Computed values

| formula | symmetry | functional | result |
|---|---|---|---|
| Ti2V | #65 | r²SCAN | number of electrons in occupied 3d states per Ti atom 3.0; centre of gravity of the occupied Ti 3d states with respect to the Fermi energy -1.22 eV; number of electrons in occupied 3d states per V atom 3.9; centre of gravity of the occupied V 3d states with respect to the Fermi energy -1.41 eV |
| YIrBi | #189 | r²SCAN | number of electrons in occupied 6p states per Bi atom 3.4; centre of gravity of the occupied Bi 6p states with respect to the Fermi energy -4.00 eV |
| Pr3Pd6Sb5 | #59 | r²SCAN | number of electrons in occupied 5d states per Pr atom 2.2; centre of gravity of the occupied Pr 5d states with respect to the Fermi energy -2.44 eV; number of electrons in occupied 4d states per Pd atom 9.4; centre of gravity of the occupied Pd 4d states with respect to the Fermi energy -3.19 eV; number of electrons in occupied 5s states per Sb atom 1.5; centre of gravity of the occupied Sb 5s states with respect to the Fermi energy -9.95 eV |
| Cu2NiTaO6 | #1 | r2SCAN+U | number of electrons in occupied 2p states per O atom 5.0; barycentre of the filled part of the O 2p band referenced to the valence band edge Ev -3.15 eV |
| LaMgPtAl | #36 | r²SCAN | number of electrons in occupied 3p states per Al atom 2.5; centre of gravity of the occupied Al 3p states with respect to the Fermi energy -2.46 eV |
| Ba2RhPd3In4 | P-4m2 | r²SCAN | number of electrons in occupied 5s states per In atom 1.3; centre of gravity of the occupied In 5s states with respect to the Fermi energy -5.56 eV; number of electrons in occupied 5p states per In atom 2.1; centre of gravity of the occupied In 5p states with respect to the Fermi energy -2.46 eV |
| Ti2NbSe4 | #12 | r²SCAN | number of electrons in occupied 3d states per Ti atom 2.8; centre of gravity of the occupied Ti 3d states with respect to the Fermi energy -2.44 eV; number of electrons in occupied 4d states per Nb atom 4.2; centre of gravity of the occupied Nb 4d states with respect to the Fermi energy -2.55 eV; number of electrons in occupied 4p states per Se atom 4.5; centre of gravity of the occupied Se 4p states with respect to the Fermi energy -4.06 eV |
| Ni5Zn2AlB2 | #127 | r²SCAN | number of electrons in occupied 3d states per Ni atom 8.9; centre of gravity of the occupied Ni 3d states with respect to the Fermi energy -2.53 eV; number of electrons in occupied 3d states per Zn atom 10; centre of gravity of the occupied Zn 3d states with respect to the Fermi energy -7.64 eV; number of electrons in occupied 3p states per Al atom 2.7; centre of gravity of the occupied Al 3p states with respect to the Fermi energy -4.19 eV |
| Mn3Ni4Ge4 | #71 | r²SCAN | number of electrons in occupied 3d states per Mn atom 5.6; centre of gravity of the occupied Mn 3d states with respect to the Fermi energy -3.25 eV; number of electrons in occupied 3d states per Ni atom 8.9; centre of gravity of the occupied Ni 3d states with respect to the Fermi energy -2.38 eV; number of electrons in occupied 4s states per Ge atom 1.5; centre of gravity of the occupied Ge 4s states with respect to the Fermi energy -9.59 eV |
| Sr2Ir3Ga9 | C2/c | r²SCAN | number of electrons in occupied 5d states per Ir atom 8.1; centre of gravity of the occupied Ir 5d states with respect to the Fermi energy -2.89 eV; number of electrons in occupied 4s states per Ga atom 1.1; centre of gravity of the occupied Ga 4s states with respect to the Fermi energy -6.60 eV; number of electrons in occupied 4p states per Ga atom 2.2; centre of gravity of the occupied Ga 4p states with respect to the Fermi energy -3.62 eV |
| SnSO4 | #14 | r²SCAN | number of electrons in occupied 2p states per O atom 4.9; barycentre of the filled part of the O 2p band referenced to the valence band edge Ev -3.47 eV |
| Y3SbSe2 | #71 | r2SCAN+rVV10 | number of electrons in occupied 4d states per Y atom 2.1; number of electrons in occupied 5s states per Sb atom 1.5; centre of gravity of the occupied Sb 5s states with respect to the Fermi energy -10.26 eV; number of electrons in occupied 5p states per Sb atom 3.9; centre of gravity of the occupied Sb 5p states with respect to the Fermi energy -3.23 eV; number of electrons in occupied 4p states per Se atom 4.6 |
| Sr3Zn4Ga2 | #12 | r²SCAN | number of electrons in occupied 3d states per Zn atom 10; centre of gravity of the occupied Zn 3d states with respect to the Fermi energy -7.29 eV; number of electrons in occupied 4s states per Ga atom 1.7; centre of gravity of the occupied Ga 4s states with respect to the Fermi energy -5.95 eV; number of electrons in occupied 4p states per Ga atom 3.5; centre of gravity of the occupied Ga 4p states with respect to the Fermi energy -1.50 eV |
| Pt3AgZn6 | #11 | r²SCAN | number of electrons in occupied 5d states per Pt atom 9.4; centre of gravity of the occupied Pt 5d states with respect to the Fermi energy -3.51 eV; number of electrons in occupied 4d states per Ag atom 9.8; centre of gravity of the occupied Ag 4d states with respect to the Fermi energy -5.48 eV; number of electrons in occupied 3d states per Zn atom 10; centre of gravity of the occupied Zn 3d states with respect to the Fermi energy -7.71 eV |
| CuMnRuO6 | C2/c | r2SCAN+U | number of electrons in occupied 2p states per O atom 4.8; centre of gravity of the occupied O 2p states with respect to the Fermi energy -3.62 eV |
| Ta2Be | I4/mcm | r²SCAN | number of electrons in occupied 5d states per Ta atom 3.9; centre of gravity of the occupied Ta 5d states with respect to the Fermi energy -1.79 eV |